Simulation summary

At the r2SCAN level, the (101) surface of Sr2Cu2CoO2Se2 (I4/mmm) (ending in half a plane of Sr over O and, on the other side, ending in half a plane of Sr over Cu) shows a surface energy averaged over both terminations of 0.86 J m⁻², an E − E_VBM of occupied surface states of 0.35 eV, an energy of the lowest unoccupied surface state below the CBM of 0.15 eV and an isotropic part of the mean tensile surface stress of 0.5 N/m.
According to r2SCAN, a (001) slab of tetragonal MgCo2B2 (I4/mmm, No. 139) (terminated by Mg over B and, on the other side, terminated by B over 2 Co) has a surface energy averaged over both terminations of 1.81 J m⁻² and an isotropic part of the mean tensile surface stress of -1.7 N/m.
At the r2SCAN level, a (11-20) slab of hexagonal Sc3ZnAl3Ge2 (P-62m, No. 189) (terminated by 2 Al over ZnGe2 and, on the other side, terminated by Al over 2 Sc) shows a surface energy averaged over both terminations of 1.28 J m⁻² and an isotropic part of the mean tensile surface stress of 1.1 N/m.
According to r2SCAN, a (100) slab of cubic Nb3Ir (Pm-3n, No. 223) (terminated by Nb over Nb2Ir and, on the other side, terminated by Nb2Ir over Nb) has a surface energy averaged over both terminations of 2.76 J m⁻² and an isotropic part of the mean tensile surface stress of 3.4 N/m.
At the r2SCAN level, the (10-11) surface of ZrAuGa (P-6m2) (ending in half a plane of Au over Ga and, on the other side, ending in half a plane of Au over Zr) shows a surface energy averaged over both terminations of 1.78 J m⁻² and an isotropic part of the mean tensile surface stress of 0.9 N/m.
At the r2SCAN level, a (010) slab of orthorhombic Fe5Ga (Cmmm, No. 65) (terminated by Fe over Fe and Fe and, on the other side, terminated by FeGa over Fe) shows a surface energy averaged over both terminations of 2.03 J m⁻² and an isotropic part of the mean tensile surface stress of 1.9 N/m.
At the r2SCAN level, a (11-20) slab of rhombohedral Zn3GaAlSe6 (R3, No. 146) (terminated by GaAlSe3 over Zn2Se3 and, on the other side, terminated by Zn over Zn2Se3) shows a surface energy averaged over both terminations of 0.47 J m⁻², an E − E_VBM of occupied surface states of 0.82 eV and an isotropic part of the mean tensile surface stress of -0.1 N/m.
At the r2SCAN level, a (100) slab of monoclinic Y2Fe2Si2C (C2/m, No. 12) (terminated by Y over C and, on the other side, terminated by Si over Fe) shows a surface energy averaged over both terminations of 1.98 J m⁻² and an isotropic part of the mean tensile surface stress of 0.6 N/m.